Task: estimate the DFT-r2SCAN result for CrMoW in Amm2.
Answer: resistivity times mean free path along worst axis 17.6 ×10⁻¹⁶ Ω m²

Task: estimate the DFT-r2SCAN result for GaCu2S3 in Cc.
Answer: resistivity times mean free path along worst axis 32.6 ×10⁻¹⁶ Ω m²

Q: What does DFT-r2SCAN give for Rh2HfYb in P4/mmm?
A: The resistivity times mean free path along worst axis is 16.3 ×10⁻¹⁶ Ω m² and the spin polarisation of current is 42 %.

Task: estimate the DFT-r2SCAN result for BiSnIn14 in P4/mmm.
Answer: resistivity times mean free path along worst axis 12.0 ×10⁻¹⁶ Ω m²